Calculated properties

Within PBEsol, Co substituting for Rh in Ba3CaRh2O9 in P-3m1 (1 in 4) is found to have a spin polarization P close to the Fermi level of -30.73 %.

Mn substituting for Ti (site 2 of 3) in Ti4Pt3 in R-3 (1 in 16) was studied in r2SCAN, where its spin polarization P close to the Fermi level equals -1.14 %, its M$_{tot}$ per cell equals 1.599 μ_B and its maximum local spin moment equals 3.776 μ_B.

Within PBEsol, the N$_{O}$ defect (next to 2 Cu and 2 Mg) in magnesium copper oxide MgCu$_{2}$O$_{4}$ in Imma (with 12.5% nitrogen) is found to have a spin polarization P close to the Fermi level of -8.29 %.

Within r2SCAN, ordered Hf$_{0.5}$Ti$_{0.5}$NbO$_{4}$ in C2 (remark: doubtful) is found to have a spin polarization P close to the Fermi level of 47.64 %.

Within PBEsol, D019 WCo$_{3}$ in P6$_{3}$/mmc is found to have a spin polarization P close to the Fermi level of -4.27 % and a maximum local spin moment of 0.315 μ_B.

The (100) surface of BaCuCrAs2 in I-4m2 (6.1 Å film) was studied in HSE06 (remark: doubtful: the cells may differ in a second way, such as a distortion that only some of them made, so their differences needn't come from the stated change), where its spin polarization P close to the Fermi level equals 58.19 %.

Within HSE06, the Co$_{Cu}$ defect (site 1 of 2) in Ba$_{2}$YCu$_{4}$O$_{8}$ (Y124) (with 25% cobalt) is found to have a spin polarization P close to the Fermi level of 25.17 %.

Within r2SCAN, V substituting for Nb in Hf4NbC4 in I4/m (1 in 4) is found to have a spin polarization P close to the Fermi level of 6.62 %.

The (100) surface of Co2Ge in Pnma (4.9 Å film) was studied in r2SCAN (remark: doubtful), where its spin polarization P close to the Fermi level equals -32.05 %.

Within PBEsol, intermetallic FeRuCo$_{4}$Ga$_{8}$ in P4/mmm is found to have a spin polarization P close to the Fermi level of 0.51 % and an alloy formation enthalpy from the I4/mmm parent compounds FeCo$_{2}$Ga$_{4}$ and RuCo$_{2}$Ga$_{4}$ of -2.545 meV/atom.

Within r2SCAN, the Se$_{Ni}$ defect (site 2 of 2) in T′-La$_{4}$Ni$_{3}$O$_{8}$ (1 out of 6) (remark: doubtful) is found to have a spin polarization P close to the Fermi level of -8.49 %.

the intermetallic Fe$_{4}$Pd$_{4}$Ni$_{5}$ (100) surface in I4/m (4.7 Å slab) was studied in AM05 (remark: doubtful), where its spin polarization P close to the Fermi level equals -48.68 %.

The Br$_{Cl}$ defect (6-fold site) in Li$_{6}$FeCl$_{8}$ Suzuki phase (with 12.5% bromine) was studied in PBEsol, where its spin polarization P close to the Fermi level equals -100 %, its M$_{tot}$ per cell equals 4 μ_B and its maximum local spin moment equals 3.479 μ_B.

A sheet of Fe2Ga2S5 in P63/mmc (2 layers) was studied in LDA (remark: not the ground state), where its spin polarization P close to the Fermi level equals -68.41 % and its maximum local spin moment equals 3.158 μ_B.

The Mn$_{V}$ defect (site 3 of 3) in vanadium sulfide V$_{5}$S$_{8}$ in C2/m (1 out of 10) was studied in PBEsol, where its spin polarization P close to the Fermi level equals 17.15 %, its M$_{tot}$ per cell equals 5.089 μ_B and its maximum local spin moment equals 1.586 μ_B.

Within WC, Ti2Ta2Co in I4/mmm is found to have a spin polarization P close to the Fermi level of -1.50 % and a maximum local spin moment of 0.417 μ_B.

Within HSE06, the (010) facet of manganese boride MnB$_{4}$ in Pnnm (16.0 Å slab) (remark: doubtful) is found to have a spin polarization P close to the Fermi level of 5.72 %.

Within HSE03, the intermetallic Mg$_{2}$FeGa$_{3}$ (10$\bar{1}$0) surface in P6$_{3}$/mmc (4.5 Å slab) (remark: doubtful) is found to have a spin polarization P close to the Fermi level of 24.94 %.

the intermetallic GdPt$_{2}$In (10$\bar{1}$0) surface in P6$_{3}$/mmc (3.9 Å slab) was studied in HISS (remark: doubtful), where its spin polarization P close to the Fermi level equals 7.38 %.

the nickel aluminum oxide NiAl$_{2}$O$_{4}$ in I4$_{1}$/amd was studied in AM05+U, where its spin polarization P close to the Fermi level equals -100 % and its maximum local spin moment equals 1.674 μ_B.

Within vdW-DF-cx, the intermetallic Co$_{2}$NiCu$_{3}$ (11$\bar{2}$0) surface in P3m1 (4.9 Å slab) (remark: doubtful) is found to have a spin polarization P close to the Fermi level of -70.04 %.

Within MVS, the L12-ordered CrPt$_{3}$ (111) surface (8.9 Å slab) is found to have a spin polarization P close to the Fermi level of 42.76 % and a maximum local spin moment of 3.700 μ_B.

The Cr$_{W}$ defect (site 1 of 2) in intermetallic MgW$_{4}$Ir$_{5}$ in P4/mmm (1 out of 16) was studied in r2SCAN, where its spin polarization P close to the Fermi level equals -2.91 % and its maximum local spin moment equals 2.014 μ_B.

Within HSE06, Ti4CrCN4 in C2/m (remark: not the ground state) is found to have a spin polarization P close to the Fermi level of -3.80 % and a maximum local spin moment of 2.518 μ_B.

The (001) facet of neodymium cobalt germanide NdCoGe$_{2}$ in Cmcm (4.1 Å slab) was studied in PBEsol, where its spin polarization P close to the Fermi level equals 57.10 % and its maximum local spin moment equals 3.335 μ_B.

Within BEEF-vdW, the (001) surface of Fe3Co2Ni7 in C2 (6.0 Å film) (remark: doubtful) is found to have a spin polarization P close to the Fermi level of -57.97 %.

Within PBEsol, C15 TbAl$_{2}$ is found to have a spin polarization P close to the Fermi level of -78.19 % and a maximum local spin moment of 6.033 μ_B.

Pd substituting for Ni (6-fold site) in YbNi4B in P6/mmm (1 in 24) was studied in PBEsol, where its spin polarization P close to the Fermi level equals -2.90 %.

The P$_{O}$ defect in cubic SrFeO$_{3}$ (1 out of 24) was studied in r²SCAN+rVV10 (remark: doubtful), where its spin polarization P close to the Fermi level equals -15.35 %.

the intermetallic TbGa$_{2}$ (11$\bar{2}$0) surface in P6/mmm (4.2 Å slab) was studied in PBEsol, where its spin polarization P close to the Fermi level equals -75.54 % and its maximum local spin moment equals 5.847 μ_B.

Pb substituting for V in MnV2O4 in I41/amd (1 in 8) was studied in r2SCAN (remark: not the ground state), where its spin polarization P close to the Fermi level equals 99.94 %, its M$_{tot}$ per cell equals 33 μ_B and its maximum local spin moment equals 4.190 μ_B.

Within LDA, a (110) film of intermetallic MnNi$_{2}$Al$_{3}$ (t ≈ 8 Å, outermost Al atoms replaced with Zn) (remark: doubtful) is found to have a spin polarization P close to the Fermi level of -12.22 %.